Calculated properties

Calculations on a Nb dopant on a Re site (next to 3 As, 3 Re and 3 S) in Re4As6S3 in R3m (1/8 substitution) with PBEsol yield a D(E) averaged from about 0.4 eV below to about 0.4 eV above EF of 0.278 states/eV per atom.
Calculations on a (100)-oriented surface of orthorhombic NiGe in Pnma (10.7 Å slab) with PET-OMat-S (machine-learned potential) yield a specific surface energy of 1.63 J m-2.
Calculations on Ge3Si2C in Imm2 with PET-MAD-S 1.6 (machine-learned potential) yield a formation energy of 0.20 eV/atom.
With SevenNet-0 (machine-learned potential), we obtain for Sr2Ca4SnGeO2 in Cmmm a formation energy of -1.58 eV/atom.
Calculations on W substituting for Ti in BeTiNi2 in P4/mmm (25% W) with PBEsol yield a unit-cell parameter a of 2.590 angstrom, a unit cell dimension c of 6.372 angstrom, an average distance from the dopant site to its 12 nearest neighbors of 2.608 angstrom and a per-atom volume change ΔV/V0 of 0.021 %.
Calculations on a sheet of MoPBr in R3m (2 layers) with PBE+D3(BJ) yield a D(E) averaged from about 0.2 eV below to about 0.2 eV above EF of 0.536 states/eV per atom.
With PBE, we obtain for a film with its surfaces parallel to the (10-11) planes of Ni3S2 (around 12 angstroms thick, outermost nickel swapped out for magnesium) a ⟨dNN⟩ of 2.261 angstrom, a z_max − z_min of the atomic positions of 11.84 angstrom and a shortest interatomic distance between a substituted site and the remainder of the film of 2.447 angstrom.
Calculations on a Sn dopant on an As site in K2AgAs in Cmcm (12.5% Sn substitution) with r²SCAN yield a total spin magnetic moment of the cell of 1 μ_B and a largest on-site spin moment of 0.254 μ_B.
With PBEsol+D3(BJ), we obtain for a neutral Al vacancy in LiAlO2 in P41212 (32-atom cell) a total spin magnetic moment of the cell of 3 μ_B and a largest on-site spin moment of 0.370 μ_B.
With TPSS, we obtain for a (010)-oriented surface of GeSe2 in Fdd2 (21.6 Å slab) a calculated Eg (direct) of 1.585 eV. In the lab, bulk GeSe2 (P21/c) shows a band gap of 2.5 eV (crystalline).
Calculations on PdNiGe in P4/nmm with PBE yield a formation energy of -0.45 eV/atom.
With PBEsol, we obtain for a 2D form of In2Sb6Se6Te5S a formation energy of -0.19 eV/atom.
Calculations on a (110)-oriented surface of PtHgSn in F-43m (4.5 Å slab) with PBEsol yield a D(E) averaged from about 0.2 eV below to about 0.2 eV above EF of 0.646 states/eV per atom.
With LDA, we obtain for a Sn dopant on an Al site (next to 1 Ga and 3 Se) in a sheet of Al2InGaTeSe3 (1/8 substitution) a unit-cell parameter a of 3.874 angstrom, a unit-cell parameter b of 6.664 angstrom, a z_max − z_min of the atomic positions of 5.164 angstrom, an average distance from the dopant site to its 4 nearest neighbors of 2.677 angstrom and a relative change in area per atom of 1.258 %.
With PBEsol+D3(BJ), we obtain for a (11-20)-oriented surface of In3AsSb2 in P-3m1 (8.2 Å slab) an E_vac − EF of 4.55 eV.
With PBEsol, we obtain for a Hg dopant on an Au site in AuBeSb in Cmc2_1 (1/8 substitution) a unit-cell parameter a of 4.333 angstrom, a unit-cell parameter b of 7.516 angstrom, a unit cell dimension c of 7.300 angstrom, an average distance from the dopant site to its 6 nearest neighbors of 2.757 angstrom and a per-atom volume change ΔV/V0 of 1.087 %.